First-principles data

eta carbide (CFe$_{2}$), ferromagnetic | GGA-PBEsol | calculated band gap: 0.00 eV
YCu3Te3 (space group R-3) | HSE06 hybrid DFT | calculated band gap: 1.21 eV; vs expt.: YCu3Te3 (trigonal, P-3): band gap = 0.72 eV (thermal gap from conductivity)